Formula	Case	Functional	Remark	Log10 of the uptake rate on Cu(111) over that on SiOCH (250 °C)
bare Cu(111) against SiOCH (modelled by methylated amorphous SiO2 with 2.8 Si-CH3 and 1.4 OH per nm²)	initial uptake of bis(ethylcyclopentadienyl)ruthenium after the inhibitor methanesulfonic acid (100 Pa; a layer with a one-molecule gap in each cell wherever it stays, which leaves SiOCH with none), 10 Pa precursor partial pressure	transition-state theory on r2SCAN+rVV10 (no better than guessing on published processes)	this method missed its lab check on sticking probabilities; first steps on ideal surfaces, not a film's selectivity; one patch of a glass that a learned potential made; the slab may have a lower form; this approach missed its lab check on selectivity; uptake on Cu(111) is rough; uptake on SiOCH may be too high	6.2